Computed values

pristine tungsten (110) substrate, surface W atom (bonded to 10 W, and to C of the adsorbate; level with the adsorbate-free surface's top heavy atom; one of 4 alike) beside reacted CF3 (split into CF (on W) and 2 × F (on W)), coverage = 0.88/nm2 | r2SCAN on r2SCAN+rVV10 geometries (remark: other products may be lower) | ground-state partial charge on W from Bader analysis 0.29 e | QTAIM charge of W in the presence of the core hole, including the hole's charge -0.31 e | difference between the highest and lowest initial-state W 4f7/2 shifts of like atoms 0.19 eV